Within DFT (PBEsol), an Au3Ge2(010) slab [P-1, no. 2] (5.3-Å-thick slab) is found to have a density of states within about 0.2 eV of the Fermi level of 0.404 states/eV per atom.

Within DFT (PBEsol), cobalt substituting for platinum (site 3 of 3) in PtS (platinum monosulfide) [P42/m, no. 84] (doped with 6.25% cobalt) is found to have a net spin moment of the cell of 1 μB and a largest spin moment on one atom of 0.899 μB.

A neutral silver-on-tin antisite defect (site 1 of 2) in Pd12AgSn3 [P4/mmm, no. 123] (32-site supercell, all Δμ = 0 relative to the elemental phases) was studied in PET-OMat-S (machine-learned potential), where its defect formation energy equals 2.01 eV.

Strontium substituting for sodium in NaBC [P63/mmc, no. 194] (doped with 12.5% strontium) was studied in SOGGA11-X (remark: doubtful), where its calculated widest gap near the Fermi level equals 1.636 eV, its net spin moment of the cell equals 0.000 μB and its largest spin moment on one atom equals 0.000 μB.